First-principles data

r2SCAN+rVV10 predicts that Br₅MnRb₂ (P4/mmm) has an energy of formation of -1.50 eV/atom. PBE gives TiCrRuGe (F-43m) an energy of formation of -0.36 eV/atom.